| compound | symmetry | theory | rigidity modulus [GPa] | modulus of elasticity [GPa] |
|---|---|---|---|---|
| Pt4Ag3Au5 | P-62m | DFT-r2SCAN | 41 | 113 |